First-principles data

r2SCAN+rVV10 predicts that hexagonal AuLa<sub>6</sub>Te<sub>2</sub> (space group P-62m) has a formation enthalpy of -1.01 eV atom⁻¹.
r2SCAN+rVV10 gives monoclinic At<sub>4</sub>Pa (space group C2/m) a formation enthalpy of -0.82 eV atom⁻¹.
r²SCAN gives trigonal Al<sub>2</sub>Au<sub>3</sub>NiZr<sub>2</sub> (space group P3m1) an elastic constant C<sub>11</sub> of 236 GPa, an elastic constant C<sub>12</sub> of 118 GPa, an elastic constant C<sub>13</sub> of 101 GPa, an elastic constant C<sub>33</sub> of 253 GPa, an elastic constant C<sub>44</sub> of 58.6 GPa and an elastic constant C<sub>14</sub> of 13.7 GPa.
r²SCAN gives orthorhombic AuPdRhY (space group Pmmm) a volume per atom of 17.4 Å^3/atom.
r²SCAN gives trigonal LaNpO<sub>6</sub>Sc (space group P-31c) an effective mass of electrons of 28.00 m₀.
r²SCAN gives orthorhombic La<sub>3</sub>Pd<sub>4</sub> (space group Cmcm) an interband part of Im ε(ω) at a photon energy of 0.5 eV of 58, an interband part of Im ε(ω) at a photon energy of 0.75 eV of 39, an interband part of Im ε(ω) at a photon energy of 1 eV of 34, an interband part of Im ε(ω) at a photon energy of 1.25 eV of 25, an interband part of Im ε(ω) at a photon energy of 1.5 eV of 22 and an interband part of Im ε(ω) at a photon energy of 2 eV of 13.
r²SCAN gives orthorhombic ordered Ta<sub>0.9375</sub>Nb<sub>0.0625</sub> (space group Cmmm) a distance between the nearest tantalum and niobium atoms of 2.85 angstrom and a closest Ta–Ta contact distance of 2.85 angstrom.
r²SCAN predicts that Ca2RuGaN (space group P4/mmm) has a distance between the nearest ruthenium and nitrogen atoms of 1.90 angstrom, a distance between the nearest calcium and nitrogen atoms of 2.48 angstrom and a distance between the nearest calcium and gallium atoms of 3.12 angstrom.
r²SCAN predicts that tetragonal BaNi<sub>2</sub>Sn<sub>2</sub> (space group P4/nmm) has a Re(ε) at 633 nm of -4.0 and an imaginary dielectric function ε<sub>2</sub>(633 nm) of 10.
r²SCAN predicts that orthorhombic Al<sub>3</sub>IrY<sub>4</sub> (space group Pmm2) has a N(E<sub>F</sub>) including spin-orbit coupling of 0.74 per eV per atom and a cohesive energy with SOC of 4.77 eV atom⁻¹.
r²SCAN predicts that monoclinic Ag<sub>2</sub>RuY<sub>8</sub> (space group C2/m) has a plasma frequency of 1.72 eV, a r.m.s. Fermi speed of 2.15 ×10⁵ m/s, a product of resistivity and mean free path of 37.3 ×10⁻¹⁶ Ω m², a smallest intraband plasma frequency of 1.51 eV, a maximum plasma frequency of 1.93 eV and an electrical resistivity times electron mean free path (ρ·λ) for transport along the best axis of 29.0 ×10⁻¹⁶ Ω m².
r2SCAN+rVV10 gives triclinic AuCl<sub>6</sub>CuRb (space group P1) an abs(m<sub>spin</sub>) on Cu (SOC) of 0.56 μB and a total spin magnetization with SOC of 1.00 μB per formula unit.
HSE06 predicts that monoclinic CaFMgO<sub>4</sub>V (space group C2/c) has a theoretical E<sub>g</sub>^dir of 5.50 eV and a theoretical band gap in the presence of spin-orbit coupling of 5.49 eV.
r²SCAN predicts that orthorhombic Al<sub>5</sub>Mg<sub>7</sub>Sr (space group Imm2) has an optical reflectivity R at 450 nm of 79 %, an optical reflectivity R at 550 nm of 78 %, an optical reflectivity R at 633 nm of 79 % and an optical reflectivity R at 650 nm of 79 %.
r²SCAN gives trigonal Al<sub>2</sub>AmO<sub>8</sub>Si<sub>2</sub> (space group P-3c1) an aluminum 3p occupation number per atom of 0.7, a centre of gravity of the occupied Al 3p states with respect to the top of the valence band of -8.06 eV, an americium 6d occupation number per atom of 0.7, a centre of gravity of the occupied Am 6d states with respect to the top of the valence band of -7.20 eV, an americium 5f occupation number per atom of 7.0 and a centre of gravity of the occupied Am 5f states with respect to the top of the valence band of -0.12 eV.
r²SCAN predicts that orthorhombic B<sub>3</sub>CrMn (space group Cmcm) has a chromium 3d occupation number per atom of 5.0, a band center ε_3d − E<sub>F</sub> of occupied Cr states of -2.92 eV, a manganese 3d occupation number per atom of 5.7, a band center ε_3d − E<sub>F</sub> of occupied Mn states of -2.75 eV, a boron 2p occupation number per atom of 2.6 and a band center ε_2p − E<sub>F</sub> of occupied B states of -5.76 eV.